First-principles data

* α-quartz SiO2(0001) with 9.7 geminal silanols per nm², C atom (in C4H12N, which has no bond to the surface; bonded to 2 H, N and C; one of 2 alike) of reacted HNEt2 (turned into C4H12N (with H from the slab, with no bond to the surface)), coverage 0.70 per nm²: HSE06 ΔSCF on r2SCAN+rVV10 geometries (remark: its lab check passed, but had no case like this; other products may be lower) C 1s core-level binding energy (CLBE, from the surface's pre-adsorption vacuum level, aligned to one measured peak) 292.51 eV